formula  case  functional  remark  workfunction [eV]
WPtTe₄  sheet  revPBE  -  4.09
C (carbon)  sheet, biaxially strained in plane by -2.4%  PBEsol  doubtful  4.10
NiO  sheet, +1.2% uniaxial strain in its plane, at right angles to a shortest lattice vector  RPBE  -  4.44
HfZrSn₂Se₈  sheet  PBEsol  doubtful  5.81
MoSnS4  sheet  RPBE  -  5.70
MoReS₂Se₂  sheet  revPBE  -  4.24
PbHfNP  sheet, biaxially strained in plane by -1.5%  LDA  doubtful  5.15
ReSSe  sheet, on the lattice of VSSe  PBE  -  4.58
WTaS₂Te₂  sheet  vdW-DF-cx  doubtful  4.83
Pt₂OTe  sheet  r2SCAN  doubtful  4.66
MoSnS₂Se₂  sheet  HSE06  doubtful  5.65
Hf₂Zr₂Se₄Te₃S  sheet, uniaxial Δa/a0 = -1%, with a the shortest lattice vector  PBEsol  doubtful  5.00
TaWSe₄  sheet, uniaxial Δa/a0 = +4.8%, with a the shortest lattice vector  PBEsol  -  5.41
TaWS4  sheet  PBEsol  -  5.87
ZrTaSe₄  sheet, biaxially strained in plane by +1.6%  LDA  -  5.21
MoReS₄  sheet  PBE  -  4.47
HfZrSe10  sheet  PBE  -  4.89
ZrSnSe₄  sheet  LDA  -  6.01
VSe2  sheet, +2.4% biaxial strain in its plane  PBE  not the ground state  5.09
TiTe2  sheet  LDA  -  5.01
Nb₃Br₈ (triniobium octabromide)  sheet  PBE  -  4.26
NbTe₂ (niobium(IV) telluride)  sheet, biaxially strained in plane by -1.2%  PBE  -  4.99
VSn₃S₈  sheet  PBE  doubtful: a missing or small moment may come from starting with too little spin, or none  6.05
MoZrS₄  sheet, lattice parameters set to MoReS₄ values  rSCAN  -  6.19